Simulation summary

| Crystal | Space group | Functional | Electronic permittivity behind the polarons |
|---|---|---|---|
| Ca3PbS4 | No. 47 | perturbation theory for the dielectric response (r²SCAN) | 6.08 |